Calculated properties

1. rhombohedral BiFeO3 (R3c): HSE06, on the structure from r²SCAN+U clamped-ion dielectric permittivity ε(∞) 6.34
2. dirubidium tungstate (Rb2WO4) (C2/m): HSE06 clamped-ion dielectric permittivity ε(∞) 2.44, min ω_opt(Γ) 31 1/cm, highest Γ-point phonon frequency including LO–TO splitting 958 1/cm
3. tritin tetraoxide (Sn3O4) (P42/mbc): r²SCAN clamped-ion dielectric permittivity ε(∞) 5.15, min ω_opt(Γ) 53 1/cm, highest Γ-point phonon frequency including LO–TO splitting 622 1/cm, mean polar phonon frequency 177 1/cm
4. Na2AlSn(PO4)3 (Cc): PBE0 clamped-ion dielectric permittivity ε(∞) 2.49, min ω_opt(Γ) 82 1/cm, highest Γ-point phonon frequency including LO–TO splitting 1273 1/cm
5. PbSnTeSe (R3m): HSE06+D3 clamped-ion dielectric permittivity ε(∞) 28.73, min ω_opt(Γ) 40 1/cm, highest Γ-point phonon frequency including LO–TO splitting 148 1/cm
6. Ag2ZnSiO4 (Pc): HSE06 clamped-ion dielectric permittivity ε(∞) 3.57, min ω_opt(Γ) 46 1/cm, highest Γ-point phonon frequency including LO–TO splitting 961 1/cm
7. Zn2GeS4 (I-42m): B3LYP clamped-ion dielectric permittivity ε(∞) 5.10, min ω_opt(Γ) 98 1/cm, highest Γ-point phonon frequency including LO–TO splitting 401 1/cm
8. VSbO5 (C2/c): r²SCAN+U clamped-ion dielectric permittivity ε(∞) 3.95, min ω_opt(Γ) 77 1/cm, highest Γ-point phonon frequency including LO–TO splitting 1006 1/cm
9. beta-europium(II) orthosilicate: HSE06, on the structure from r²SCAN clamped-ion dielectric permittivity ε(∞) 3.55
10. MgNiSi2O6 (C2/c): HSE06, on the structure from r²SCAN+U clamped-ion dielectric permittivity ε(∞) 3.01
11. ordered Mg0.5Hg0.5Se (Pmn21): r²SCAN clamped-ion dielectric permittivity ε(∞) 6.72
12. Sr3CdO4 (Pm-3m): r²SCANh clamped-ion dielectric permittivity ε(∞) 4.13, min ω_opt(Γ) -76 1/cm, highest Γ-point phonon frequency including LO–TO splitting 471 1/cm
13. Cu3SbS3 (P212121): r²SCAN clamped-ion dielectric permittivity ε(∞) 9.71
14. orthorhombic lead pyroantimonate (Ima2): r²SCANh clamped-ion dielectric permittivity ε(∞) 4.70, min ω_opt(Γ) 45 1/cm, highest Γ-point phonon frequency including LO–TO splitting 781 1/cm
15. MgMnTi2O6 (R3): HSE06, on the structure from r²SCAN+U clamped-ion dielectric permittivity ε(∞) 4.62
16. bixbyite yttrium sesquioxide: r²SCANh clamped-ion dielectric permittivity ε(∞) 3.59, min ω_opt(Γ) 112 1/cm, highest Γ-point phonon frequency including LO–TO splitting 629 1/cm; vs observed: electronic permittivity 3.7 (from n squared)
17. Cd4BeTe5 (I-4): HSEsol clamped-ion dielectric permittivity ε(∞) 7.23, min ω_opt(Γ) 48 1/cm, highest Γ-point phonon frequency including LO–TO splitting 440 1/cm
18. PbTi2O6 (C2/m): r²SCANh clamped-ion dielectric permittivity ε(∞) 5.84, min ω_opt(Γ) 104 1/cm, highest Γ-point phonon frequency including LO–TO splitting 838 1/cm
19. phenacite-type trigermanium tetranitride: GGA-PBEsol clamped-ion dielectric permittivity ε(∞) 5.18, min ω_opt(Γ) 105 1/cm, highest Γ-point phonon frequency including LO–TO splitting 905 1/cm, width of the range with a negative dielectric constant within the 770–1250 cm⁻¹ window 98.9 1/cm
20. Ga2Si2O7 (C2/c): r²SCAN clamped-ion dielectric permittivity ε(∞) 2.99, frequency of the lowest-lying optical mode 124 1/cm, highest Γ-point phonon frequency including LO–TO splitting 1168 1/cm
21. kesterite CZGeS: HSE06 clamped-ion dielectric permittivity ε(∞) 6.47, min ω_opt(Γ) 77 1/cm, highest Γ-point phonon frequency including LO–TO splitting 406 1/cm; vs observed: Cu2ZnGeS4 (phase not stated): electronic permittivity 6.3 (Sellmeier extrapolation to infinite wavelength, spectroscopic ellipsometry)
22. Sc3Al5O12 (Ia-3d): r²SCAN0 clamped-ion dielectric permittivity ε(∞) 3.36, min ω_opt(Γ) 140 1/cm, highest Γ-point phonon frequency including LO–TO splitting 953 1/cm
23. orthorhombic bismuth metasilicate (Cmc21): PBE0 clamped-ion dielectric permittivity ε(∞) 4.28, min ω_opt(Γ) 54 1/cm, highest Γ-point phonon frequency including LO–TO splitting 1081 1/cm
24. Ag2SiO3 (P212121): r²SCAN clamped-ion dielectric permittivity ε(∞) 4.34, min ω_opt(Γ) 37 1/cm, highest Γ-point phonon frequency including LO–TO splitting 1031 1/cm
25. TlVO3 (Pbcm): HSE06 clamped-ion dielectric permittivity ε(∞) 3.78, min ω_opt(Γ) 11 1/cm, highest Γ-point phonon frequency including LO–TO splitting 1020 1/cm
26. NaCaTiTaO6 (Pc): r²SCANh clamped-ion dielectric permittivity ε(∞) 4.80, min ω_opt(Γ) 81 1/cm, highest Γ-point phonon frequency including LO–TO splitting 897 1/cm
27. Tb2SnSe4 (P2/m): HSE06 clamped-ion dielectric permittivity ε(∞) 7.76, min ω_opt(Γ) 40 1/cm, highest Γ-point phonon frequency including LO–TO splitting 207 1/cm
28. GaSiTe (R-3m): r²SCAN clamped-ion dielectric permittivity ε(∞) 9.25
29. Zn2HfO4 (P4122): r²SCAN0 clamped-ion dielectric permittivity ε(∞) 3.69, min ω_opt(Γ) 63 1/cm, highest Γ-point phonon frequency including LO–TO splitting 713 1/cm
30. chalcopyrite CuBSe2: r²SCAN clamped-ion dielectric permittivity ε(∞) 8.83, min ω_opt(Γ) 78 1/cm, highest Γ-point phonon frequency including LO–TO splitting 594 1/cm, reciprocal effective permittivity for polarons (1/ε∞ − 1/ε0) 0.0122
31. ditantalum pentoxide (Ta2O5) (Pmmn): r²SCANh clamped-ion dielectric permittivity ε(∞) 4.43, min ω_opt(Γ) 28 1/cm, highest Γ-point phonon frequency including LO–TO splitting 1021 1/cm; vs observed: Ta2O5 (phase not stated): electronic permittivity 4.84 (from refractive index squared)
32. orthorhombic chromium(III) vanadate (Cmcm): HSE06, on the structure from r²SCAN+U clamped-ion dielectric permittivity ε(∞) 4.61